First-principles data

At the r²SCAN+rVV10 level, a neutral vacant S site in Rb2LiVS4 (space group Fddd, orthorhombic) (S-rich growth conditions) shows an energy of formation of 3.1 eV.
According to r2SCAN, a neutral vacant Ru site in Lu2Ru2O7 (space group Fd-3m, cubic) (Ru-rich growth conditions) (remark: ends as Lu on Ru's site beside a vacancy of Lu) has an energy of formation of 3.5 eV.
According to r2SCAN, a neutral vacant Sn site in half-Heusler TaCoSn (Sn-rich growth conditions) (remark: ends as Ta on Sn's site beside a vacancy of Ta) has an energy of formation of 5.3 eV.
According to r2SCAN, a neutral vacant Pt site in Cu3Au-type VPt3 (Pt-rich growth conditions) (remark: ends as V on Pt's site, 4.8 Å from a vacancy of V) has an energy of formation of 1.6 eV.